Simulation summary

Compound & Space group & Case & Method & Remark & Result \\
\hline
alpha-quartz SiO$_{2}$ & P3$_{2}$21 & sulfur–lithium complex (S$_\text{O}$–Li$_\text{i}$), total magnetic moment 1 μB for q = 0 and 0 μB for q = -1 & DFT-r2SCAN & one charge is never the lowest (negative U); this method missed its lab check & charge-state transition level (-1/0) referenced to the VBM 4.66 eV; charge-state transition level (-1/0) under the CBM 1.95 eV \\
product complex of the gas-phase ligand metathesis TaBr$_{5}$ + Al(N(CH$_{3}$)$_{2}$)3 → Ta(N(CH$_{3}$)$_{2}$)Br$_{4}$ + Al(N(CH$_{3}$)$_{2}$)2Br & - & singlet spin state & ωB97X-D3(BJ) & - & aluminum–bromine distance for the bond that the reaction forms 2.29 Å; Mayer bond order of the Al–Br bond formed in the reaction 1.12 \\
amorphous HfO2 with 6.7 OH per nm² & - & intact adsorbed SiF2, coverage 0.84 per nm² & r²SCAN on r²SCAN+rVV10 geometries & one small patch, and a learned potential made the glass & adsorbate-induced vacuum level shift relative to the adsorbate-free surface 0.84 eV \\
(110)Si/SiO$_{2}$ structure & - & added O atom (bonded to 2 Si at 1.60 to 1.61 Å with an angle of 160°; 2.2 Å into the amorphous SiO2 from the interface) at a Si dangling bond (backed by two O and one Si) with added O (charge -1; 1.8 Å into the amorphous SiO2 from the interface) in a stack & PBEsol ΔSCF on HSE06 geometries & atoms' shifts narrowly missed their lab check; one small model of the interface & O 1s chemical shift from the average binding energy in the bulk-like region of the amorphous SiO$_{2}$ in the absence of the defect -0.96 eV; initial-state term of the O 1s XPS chemical shift, measured from the mean peak position within the amorphous SiO$_{2}$ layer of the model without the defect -0.53 eV; total minus initial-state O 1s BE shift, both measured from the mean line inside the amorphous SiO$_{2}$ with the defect absent -0.43 eV \\
H interstitial in an amorphous In-W mixed oxide (In:W = 5:1 by moles of metal) & - & charge state -1, H–In bond lengths 1.88, 2.16 and 2.35 Å, nearest H–O distance 2.50 Å & DFT-r2SCAN & a learned potential made the glass; this method's wavenumbers just missed their lab check & highest harmonic wavenumber of H 1255 cm⁻¹; Bader charge of H -0.47 e \\
Ru-Al compound Ru$_{2}$Al$_{3}$ & I4/mmm & B$_\text{i}$ diffusion, along the fastest diffusion direction, in the (001) plane & r²SCAN + harmonic transition-state theory & not checked against measurements & log₁₀ D (D in m²/s) at 100 °C -30.7; log₁₀ D (D in m²/s) at 400 °C -19.7; log₁₀ D (D in m²/s) at 800 °C -14.7; diffusion activation energy Q (from the slope of the Arrhenius plot at 400 °C) 1.82 eV; log10 of the diffusion pre-exponential factor D$_{0}$ (m²/s) at 400 °C -6.1 \\
amorphous Ga-Zn oxide (Ga:Zn = 1:2) & - & Ga atom (bonded to 4 O; 3.36 Å from the defect) at an O vacancy (charge +2; the missing O was bonded to 2 Ga and 1 Zn; nearest metals Zn at 2.8 Å, Ga at 2.9 Å, Ga at 3.0 Å, Zn at 3.0 Å and Ga at 3.3 Å) & DFT-r2SCAN & not checked against measurements; a learned potential made the glass; includes a lasting rearrangement of the glass; without the cell's charged background, about 0.2 eV higher per unit of positive charge; with the core hole its sign may differ & initial-state Ga 1s core-level binding energy shift relative to the Ga average in the defect-free film -0.07 eV; Ga 1s binding energy shift without final-state effects, relative to the same atom in the absence of the defect 0.13 eV \\
Al$_{2}$O$_{3}$(0001) (α phase, hydroxylated, terminal OH: 5.1 nm⁻², bridging OH: 5.1 nm⁻²) & - & Si atom (in C3H9Si; bonded to 3 C, and to O of the surface) of reacted SiMe3Cl (split into C3H9Si (on O) and Cl (on Al)), 0.73 nm⁻² coverage & r²SCAN ΔSCF on r²SCAN+rVV10 geometries & its lab check passed, but had no case like this; other products may be lower & binding energy E$_{b}$ of the silicon 2p3/2 level with respect to the vacuum level of the surface without adsorbates (calibrated to one measured line) 107.42 eV \\
LiTaO$_{3}$ (lithium tantalum oxide) & R3c & LiNbO$_{3}$ structure, (0001) biaxial tension, equal in-plane strains, zero out-of-plane normal stress & DFT-r2SCAN & past the first instability in r2SCAN & relative volume change at 8% biaxial strain 12.9 %; relative volume change at 10% biaxial strain 17.4 % \\
RP-type layered perovskite Ba$_{5}$Ti$_{4}$O$_{13}$ & - & stress-free, space group Fmm2, the ideal Ruddlesden-Popper cell's axes a ≤ b, single domain at 0 K and fixed strain & DFT (LDA) & the same calculation in r2SCAN+rVV10 missed its lab check; seems to include a switch that may be irreversible; the cell is polar, so this may be a frozen ferroelectric's response & large-signal permittivity along b over ±1 MV/cm 219; induced polarization along b at 1 MV/cm (stiffer sense) 5.98 μC/cm2; stored energy density ∫E dP from 0 to 1 MV/cm along b, on the stiffer side of the P–E curve 2.61 J/cm³; P(1 MV/cm) − P(0) along the softer sense of b 32.63 μC/cm2; stored energy density U under an electric field of 1 MV/cm in the more polarizable sense along b 3.22 J/cm³ \\
hexagonal La$_{2}$O$_{3}$ & P$\bar{3}$m1 & cobalt replacing lanthanum (Co$_\text{La}$), total magnetic moment 6 μB for q = +2 and 5 μB for q = +1 & DFT-HSE06 & the same atoms are lower as another defect; the spin is unsure; such values missed their lab check & effective phonon frequency ħΩ for charge state +2 in the +2/+1 configuration coordinate diagram 21 meV; reorganization energy in charge state +1, from the optimized geometry of charge state +2 1.16 eV; Huang–Rhys S of the final charge state +1 after a vertical transition at the geometry of charge state +2 40; effective phonon frequency ħΩ for charge state +1 in the +2/+1 configuration coordinate diagram 24 meV; emission linewidth at 0 K for electron capture by the +2 charge state 0.46 eV \\
O diffusion along the Σ11 (113)[1$\bar{1}$0] symmetric tilt grain boundary in fcc Au & - & - & DFT-PBEsol & the same calculation in r2SCAN missed its lab check & activation enthalpy of diffusion in the [1$\bar{1}$0] direction, including any defect formation enthalpy 0.56 eV; activation enthalpy of diffusion in the [33$\bar{2}$] direction, including any defect formation enthalpy 0.71 eV; minimum activation energy over directions, referenced to bulk diffusion -0.07 eV; lowest grain-boundary diffusion activation energy relative to bulk, including the segregation energy -0.50 eV \\
monoclinic ZrO$_{2}$ & - & carbon–gallium complex (C$_\text{O}$–Ga$_\text{Zr}$), charge-state-specific ground-state geometry & DFT-HSE06 & the supercell may bias an open shell's anisotropy; not checked against measurements & CTL (+2/+1) referenced to the valence band edge, cell volume changed hydrostatically by -1.5% 3.156 eV; CTL (+2/+1) referenced to the valence band edge, cell volume changed hydrostatically by +1.5% 3.240 eV; Fermi level above E$_{V}$ at which the stable charge state changes between +2 and +1, with -2% biaxial strain in the (001) plane 3.252 eV; Fermi level above E$_{V}$ at which the stable charge state changes between +2 and +1, with +2% biaxial strain in the (001) plane 3.188 eV; (+2/+1) charge transition level above the VBM at -1% strain under uniaxial stress along [100] 3.221 eV; (+2/+1) charge transition level above the VBM at +1% strain under uniaxial stress along [100] 3.161 eV \\
bare monoclinic ZrO2(-111) & - & reaction Zr* + 4 Htfac(g) → Zr vacancy holding 4 H + Zr(tfac)4(g) (tfac = trifluoroacetylacetonate) at a top Zr atom (originally bonded to 6 O), 1.33 nm² cell & r²SCAN+rVV10 & this method missed its lab check on which materials etch & overall reaction energy, normalised to the number of atoms removed -2.75 eV \\
wurtzite AlN & - & calcium–lithium complex (Ca$_\text{Al}$–Li$_\text{Al}$), charge 0, spin 1/2, about C1 symmetry, nucleus: N with 4 Al at 1.86 to 1.90 Å, 2.84 Å from the atom with the most spin & DFT-HSE06 & - & ¹⁴N A-tensor eigenvalue of smallest magnitude 3.65 MHz; intermediate-magnitude principal value of the ¹⁴N hyperfine tensor 3.68 MHz; largest-magnitude principal value of the ¹⁴N hyperfine tensor 7.86 MHz; part of the ¹⁴N hyperfine constant a$_{iso}$ due to core-electron spin polarization -1.20 MHz \\
amorphous oxide with a metal composition of In:Ga:Zn = 1:3:6 & - & metal atom (of those within 4 Å) whose 1s level changes most at an O vacancy (charge +2) & LAK ΔSCF on r²SCAN geometries & not checked against measurements; a learned potential made the glass; without the cell's charged background, about 0.2 eV higher per unit of positive charge; some sites aren't minima in HSE06; some sites include a lasting rearrangement of the glass & mean shift in Zn 2p core-electron binding energy (ΔCEBE) across 24 sites where the atom is zinc, measured from that element's average in the defect-free film 0.64 eV; minimum Zn 2p core-level shift (CLS) across 24 Zn sites, referenced to the mean Zn binding energy in the defect-free film -0.66 eV; Zn 2p binding energy minus its mean over Zn atoms in the defect-free film, highest of 24 sites where the atom in question is Zn 1.34 eV; site-averaged Zn 2p CLS in 3-fold oxygen coordination (17 sites, site BE minus mean Zn BE in the defect-free film) 0.80 eV; site-averaged Zn 2p CLS in 4-fold oxygen coordination (7 sites, site BE minus mean Zn BE in the defect-free film) 0.22 eV \\
wurtzite AlN with Zn on 16.7% of the cation sites and Ti on 16.7% of the cation sites & - & (0001) film at -1% biaxial strain, one quasi-random Al32Zn8Ti8N48 cell, lowest unconstrained path found for polarization reversal in 48 formula units & r²SCAN+rVV10 & not checked against measurements & activation barrier for ferroelectric switching 89.1 meV per formula unit \\
volume diffusion of Ir in fcc Rh & - & - & DFT-r2SCAN & this method missed its lab check & energy of Ir in the substitutional position above its ground-state configuration there 0.00 eV; energy of the Ir–vacancy complex on Rh sites above the most stable Ir configuration there 1.78 eV \\
ZnTe (zinc telluride) & F$\bar{4}$3m & silicon replacing tellurium (Si$_\text{Te}$), defects of charge -2 at 1 × 10²⁰ cm⁻³, no scattering by free electrons or holes & r²SCAN + T-matrix and Boltzmann transport & this method missed its lab check on dopants that give free carriers; the defect's scattering is probably a little low; the change in the bonds probably reaches beyond the atoms calculated & lattice thermal conductivity suppression (1 − κ$_{L}$/κ$_{L}$,0) at 300 K 23 %; additional thermal resistivity at 300 K 17 m K/kW \\
amorphous oxide with a metal composition of In:Ga:Zn = 5:1:3 & - & Zn atom (bonded to 4 O; 3.37 Å from the defect) at an O vacancy with one H 2.5 Å away (charge -1; as H on metal; the missing O was bonded to 3 In and 1 Zn; the metals nearest to the vacant site are In at 1.6 Å, In at 1.8 Å, Zn at 2.7 Å, In at 2.7 Å and In at 3.3 Å) & DFT-r2SCAN & such values missed their lab check; a learned potential made the glass; metals trap two of the electrons, and in HSE06 such forms are almost never as stable as charge +1 & ⁶⁷Zn quadrupolar coupling constant C_Q -6.5 MHz; asymmetry parameter of the nuclear quadrupole interaction 0.68 \\
wurtzite GaN & P6$_{3}$mc & sulfur–vacancy complex (S$_\text{N}$–V$_\text{Ga}$), total magnetic moment 2 μB for q = 0 and 1 μB for q = -1 & DFT-HSE06 & - & configuration coordinate displacement ΔQ for the 0/-1 transition 1.63 amu^½ Å; maximum atomic displacement between charge states 0 and -1 0.10 Å \\
β-Si$_{3}$N$_{4}$(0001) with 6.0 NH$_{2}$/nm² and 6.0 NH/nm² & - & band of the O-C stretch of CH3 bonded to O (2 modes per cell) at the reacting site after the step N-H* + SiPh(OMe)3 → N-SiPh(OMe)2* + MeOH, cell covering 1.5 square nanometres & DFT-PBEsol & not checked against measurements; the product may have lower forms & surface-normal component of the infrared intensity per cell 53 km/mol \\
pristine Ta(110) & - & surface Ta atom (bonded to 10 Ta, and to 2 Cl of the adsorbate; 0.1 Å above the adsorbate-free surface's top heavy atom) beside reacted Si2Cl6 (split into ClSi (on Ta), 5 × Cl (on Ta) and Si (on Ta)), 0.81 nm⁻² coverage & PBEsol ΔSCF on r²SCAN+rVV10 geometries & its lab check passed, but had no case like this; other products may be lower & Ta 4f7/2 core-level binding energy (CLBE, Fermi-level reference, aligned to one measured peak) 22.16 eV; ΔE$_{B}$(Ta 4f7/2) relative to the substrate line 0.59 eV \\
H/Ge(001)-(2×1), H-covered everywhere but the reaction site & - & reaction SiCl4(g) → SiCl3* + Cl* (dissociative adsorption; SiCl3 goes to the Ge atom and Cl to the Sn atom) at neighbouring atoms of two dimers in one row (bare Ge and bare Sn), cell cross-section 2.56 nm² parallel to the surface & rev-vdW-DF2//r²SCAN+rVV10 & not checked against measurements & adsorption energy before reaction (negative if bound) -0.40 eV; reaction energy relative to the separated reactants -1.43 eV \\